DFT results

Crystal, Symmetry, System, Method, Remark, Result
4H-SiC, -, "Ga-C pair (Ga_{Si}–C_{i}), most stable geometry for each charge state", r2SCAN, not checked against measurements, acceptor ionization energy (1-/0) 1.65 eV; rate of change with pressure of ET − EV for the (0/-1) level 1 meV/GPa; pressure derivative of the (0/-1) level depth below the conduction-band minimum 1 meV/GPa
α-quartz SiO2, P3221, "N on O's site next to S on O's site, in its lowest form at each charge", r2SCAN, its two charges lie on unlike sites or axes; not checked against measurements, E(0/1+) - E_VBM 2.08 eV; rate of change with pressure of ET − EV for the (+1/0) level 141 meV/GPa; pressure derivative of the (+1/0) level depth below the conduction-band minimum -48 meV/GPa
baddeleyite-type HfO2, -, "Ta-N pair (Ta_{Hf}–N_{i}), most stable geometry for each charge state", DD-r2SCAN, the pair may not be bound; not checked against measurements, E(0/2+) - E_VBM 2.60 eV; rate of change with pressure of ET − EV for the (+2/0) level 24 meV/GPa; pressure derivative of the (+2/0) level depth below the conduction-band minimum -17 meV/GPa
cubic Sc₂O₃, Ia3̄, "Na at the Sc position, Wyckoff 8a site, 6-fold coordinated by O, mean neighbour distance 2.12 Å", r2SCAN with HSE06 band edges, the carriers may be the host's own; a charge may not be stable; the host's gap may be too narrow; the carriers probably lie mostly on the host's atoms, E(0/2+) - E_VBM 0.51 eV; E_CBM - E(0/2+) 5.18 eV